Calculated properties

Formula & Method & Length of the new tin–iodine bond in the first reaction product [Å] & Mayer bond order between the newly bonded Sn and I atoms in the first product & Sn Hirshfeld charge (first product) [e] & H–Cl internuclear separation for the new bond in the second-listed product [Å] & H–Cl Mayer bond order in the second product (new bond) \\
\hline
the gas-phase protolysis SnClI + HI → SnI2 + HCl & ωB97X-D3(BJ) & 2.67 & 1.12 & 0.35 & 1.28 & 0.99 \\